First-principles data

Task: estimate the HSE06+D3 result for ilmenite-type TiSnO3.
Answer: average volume per atom 15 A^3/atom